Calculated properties

Crystal  Space group  System  Functional  Remark  Result
α-aluminum(III) oxide  -  Si_Al-Y_Al complex, charge 0, spin 1/2, about C3 symmetry, nucleus: O with 1 Si at 1.71 Å and 3 Al at 1.90 to 2.11 Å, 1.71 Å from the atom with the most spin, mean of 3 alike  PBEsol on HSE06 geometries  this charge is never the stable one  ¹⁷O isotropic hyperfine coupling constant -44.9 MHz; uniaxial hyperfine constant b of the oxygen-17 nucleus (A∥ = a + 2b) -4.80 MHz; integrated spin magnetization in the atom's Voronoi volume 0.031 electrons
monoclinic hafnium(IV) oxide  -  Sc_Hf-Ta_Hf complex, charge -1, spin 1/2, about C1 symmetry, nucleus: O with 1 Ta at 2.02 Å and 2 Hf at 2.07 to 2.12 Å, 2.02 Å from the atom with the most spin  PBEsol on HSE06 geometries  -  ¹⁷O isotropic hyperfine coupling constant 3.54 MHz; uniaxial hyperfine constant b of the oxygen-17 nucleus (A∥ = a + 2b) -2.85 MHz; integrated spin magnetization in the atom's Voronoi volume 0.036 electrons
hafnon (hafnium(IV) silicate)  -  Al_Si-Si_Hf complex, charge 0, spin 1/2, about C1 symmetry, nucleus: O with 1 Si at 1.63 Å and 2 Hf at 2.13 to 2.24 Å, 4.92 Å from the atom with the most spin  r2SCAN on HSE06 geometries  a lower, rearranged state exists; in a test radical the isotropic part was over 25% off the all-electron value  ¹⁷O isotropic hyperfine coupling constant -4.96 MHz; uniaxial hyperfine constant b of the oxygen-17 nucleus (A∥ = a + 2b) -3.90 MHz
monoclinic zirconium(IV) oxide  -  Si_Zr-Si_Zr complex, charge -1, spin 1/2, about C1 symmetry, nucleus: O with 4 Zr at 2.14 to 2.29 Å, 3.91 Å from the atom with the most spin  r2SCAN on HSE06 geometries  this charge is never the stable one; in a test radical the isotropic part was over 25% off the all-electron value  ¹⁷O isotropic hyperfine coupling constant -4.79 MHz; uniaxial hyperfine constant b of the oxygen-17 nucleus (A∥ = a + 2b) -3.63 MHz
tetragonal SrTiO3  I4/mcm  Mo on Ti's site, charge 0, spin 1, about C4h symmetry, nucleus: O with 1 Ti at 1.88 Å, 1 Mo at 2.02 Å and 4 Sr at 2.78 to 2.80 Å, 2.02 Å from the atom with the most spin, mean of 2 alike  HSE06  some of the distortion may be the host's own  ¹⁷O isotropic hyperfine coupling constant 3.58 MHz; uniaxial hyperfine constant b of the oxygen-17 nucleus (A∥ = a + 2b) 1.12 MHz; ¹⁷O nuclear quadrupole coupling e²Qq/h -1.55 MHz; η_Q 0.00; integrated spin magnetization in the atom's Voronoi volume 0.057 electrons; s-projected spin magnetization within the atom's PAW sphere -0.001 electrons
rutile GeO2  P42/mnm  Al on Ge's site next to Si on Ge's site, charge 0, spin 1/2, about Cs symmetry, nucleus: O with 1 Si at 1.94 Å, 1 Al at 2.01 Å and 1 Ge at 2.02 Å, with the most spin  HSE06  -  ¹⁷O isotropic hyperfine coupling constant -56.7 MHz; uniaxial hyperfine constant b of the oxygen-17 nucleus (A∥ = a + 2b) -122 MHz; ¹⁷O nuclear quadrupole coupling e²Qq/h -11.3 MHz; η_Q 0.39; integrated spin magnetization in the atom's Voronoi volume 0.799 electrons; s-projected spin magnetization within the atom's PAW sphere 0.013 electrons
α-quartz silicon(IV) oxide  No. 154  Hf_Si-S_O complex, charge +3, spin 1/2, about C1 symmetry, nucleus: O with 2 Si at 1.59 to 1.64 Å, 3.89 Å from the atom with the most spin  r2SCAN on HSE06 geometries  in a test radical the isotropic part was over 25% off the all-electron value  ¹⁷O isotropic hyperfine coupling constant -3.93 MHz; uniaxial hyperfine constant b of the oxygen-17 nucleus (A∥ = a + 2b) -0.86 MHz
ordered Hf0.5Zr0.5O2  No. 7  Al_Hf-Ti_Hf complex, polar orthorhombic phase, Hf and Zr in alternate (001) planes, charge -2, spin 1/2, about C1 symmetry, nucleus: O with 2 Zr at 2.09 to 2.22 Å, 1 Al at 2.10 Å and 1 Ti at 2.12 Å, 2.12 Å from the atom with the most spin  DD-PBE0 on HSE06 geometries  -  ¹⁷O isotropic hyperfine coupling constant 2.35 MHz; uniaxial hyperfine constant b of the oxygen-17 nucleus (A∥ = a + 2b) -2.12 MHz; integrated spin magnetization in the atom's Voronoi volume 0.017 electrons
bixbyite diindium trioxide  No. 206  Tc_In center, charge +3, spin 1/2, on the In site with 6 O at a mean 2.19 Å, about C2 symmetry, nucleus: O with 1 Tc at 1.85 Å and 3 In at 2.34 to 2.42 Å, 1.85 Å from the atom with the most spin, mean of 2 alike  r2SCAN on HSE06 geometries  in a test radical the isotropic part was over 25% off the all-electron value  ¹⁷O isotropic hyperfine coupling constant -10.8 MHz; uniaxial hyperfine constant b of the oxygen-17 nucleus (A∥ = a + 2b) -14.2 MHz
rutile (titanium(IV) oxide)  -  Os_Ti center, charge +1, spin 3/2, about D2h symmetry, nucleus: O with 1 Os at 1.96 Å and 2 Ti at 1.99 to 2.00 Å, 1.96 Å from the atom with the most spin, mean of 2 alike  HSE06  -  ¹⁷O isotropic hyperfine coupling constant -0.10 MHz; uniaxial hyperfine constant b of the oxygen-17 nucleus (A∥ = a + 2b) 2.68 MHz; ¹⁷O nuclear quadrupole coupling e²Qq/h -4.14 MHz; η_Q 0.52; integrated spin magnetization in the atom's Voronoi volume 0.100 electrons; net p-electron spin within the atom's projector augmented-wave sphere 0.056 electrons
indium gallium zinc oxide (InGaZnO4)  No. 10  V_O center, Ga and Zn ordered in rows, charge +1, spin 1/2, on the O site with 3 In and 1 Zn at a mean 2.12 Å, about Cs symmetry, nucleus: O with 1 Ga at 1.99 Å and 3 In at 2.18 to 2.23 Å, 2.18 Å from the atom with the most spin, mean of 2 alike  r2SCAN on HSE06 geometries  this charge is never the stable one; in a test radical the isotropic part was over 25% off the all-electron value  ¹⁷O isotropic hyperfine coupling constant -63.7 MHz; uniaxial hyperfine constant b of the oxygen-17 nucleus (A∥ = a + 2b) -8.21 MHz
monoclinic gallium sesquioxide  -  Ag_Ga center, charge 0, spin 1, on the Ga site with 6 O at a mean 2.00 Å, about Cs symmetry, nucleus: O with 2 Ga at 1.81 to 1.82 Å and 1 Ag at 2.08 Å, 2.08 Å from the atom with the most spin  HSE06  -  ¹⁷O isotropic hyperfine coupling constant -46.6 MHz; uniaxial hyperfine constant b of the oxygen-17 nucleus (A∥ = a + 2b) -11.8 MHz; ¹⁷O nuclear quadrupole coupling e²Qq/h 7.56 MHz; η_Q 0.17; integrated spin magnetization in the atom's Voronoi volume 0.137 electrons; s-projected spin magnetization within the atom's PAW sphere 0.012 electrons
B4 zinc monoxide  -  Ag_Zn-Li_i complex, charge +1, spin 1/2, about Cs symmetry, nucleus: O with 3 Zn at 1.96 to 2.03 Å and 1 Ag at 2.04 Å, 2.04 Å from the atom with the most spin  PBEsol on HSE06 geometries  -  ¹⁷O isotropic hyperfine coupling constant -8.33 MHz; uniaxial hyperfine constant b of the oxygen-17 nucleus (A∥ = a + 2b) -20.5 MHz; ¹⁷O nuclear quadrupole coupling e²Qq/h -1.40 MHz; integrated spin magnetization in the atom's Voronoi volume 0.127 electrons